Simulation summary

1. Ag3GeO4 in P-43n, no. 218: DFT (r2SCAN) D_calc 6.98 g/cc, formation energy with respect to competing phases 21 meV/atom, energy of cohesion 3.74 eV/atom, electronic density of states at the Fermi level N(EF) 0.34 per eV per atom
2. TeSe2 in C2: rev-vdW-DF2 D_calc 5.75 g/cc, formation energy with respect to competing phases -9 meV/atom
3. ordered W0.875Mo0.125Se2 in P-6m2, no. 187: r2SCAN+D4 D_calc 8.78 g/cc, formation energy with respect to competing phases 0 meV/atom
4. Cs3OsO4 in I4/mmm: DFT (r2SCAN) D_calc 5.85 g/cc, formation energy with respect to competing phases -12 meV/atom, energy of cohesion 4.19 eV/atom
5. W3TeO12 in P1, no. 1: r2SCAN+U D_calc 7.18 g/cc, formation energy with respect to competing phases 13 meV/atom
6. Na3BP2 in P21/c, no. 14: DFT (r2SCAN) D_calc 1.72 g/cc, formation energy with respect to competing phases 6 meV/atom, energy of cohesion 3.17 eV/atom; vs experiment: density = 1.696 g/cm³ (monoclinic, single crystal, X-ray density)
7. MnBa2S3 in Pnma, no. 62: DFT (r2SCAN) D_calc 4.31 g/cc, formation energy with respect to competing phases -10 meV/atom, energy of cohesion 4.71 eV/atom
8. Rh2InAs in P21: r2SCAN+rVV10 D_calc 10.22 g/cc, formation energy with respect to competing phases 106 meV/atom, energy of cohesion 4.77 eV/atom, electronic density of states at the Fermi level N(EF) 0.17 per eV per atom
9. HoNiCu4 in Cmmm: DFT (r2SCAN) D_calc 9.43 g/cc, formation energy with respect to competing phases 5 meV/atom, electronic density of states at the Fermi level N(EF) 0.48 per eV per atom
10. IrSr4O6 in R-3c, no. 167: DFT (r2SCAN) D_calc 6.51 g/cc, formation energy with respect to competing phases -23 meV/atom, energy of cohesion 5.34 eV/atom
11. chalcopyrite SnMgP2: r2SCAN+rVV10 D_calc 3.43 g/cc, formation energy with respect to competing phases -4 meV/atom, energy of cohesion 3.50 eV/atom
12. Ba2Mn2O5 in Ama2: r2SCAN+U D_calc 5.82 g/cc, formation energy with respect to competing phases -15 meV/atom
13. CuNaSe2 in Pnnm, no. 58: r2SCAN+rVV10 D_calc 4.61 g/cc, formation energy with respect to competing phases 17 meV/atom, energy of cohesion 3.25 eV/atom
14. Tb5SbTe5 in C2/m, no. 12: r2SCAN+rVV10 D_calc 7.45 g/cc, formation energy with respect to competing phases 1 meV/atom, electronic density of states at the Fermi level N(EF) 0.31 per eV per atom
15. TiBa4O6 in R-3c, no. 167: DFT (r2SCAN) D_calc 5.99 g/cc, formation energy with respect to competing phases 70 meV/atom, energy of cohesion 5.73 eV/atom
16. Zr3HfO in P-1, no. 2: DFT (r2SCAN) D_calc 8.22 g/cc, formation energy with respect to competing phases 11 meV/atom, energy of cohesion 6.46 eV/atom, electronic density of states at the Fermi level N(EF) 0.46 per eV per atom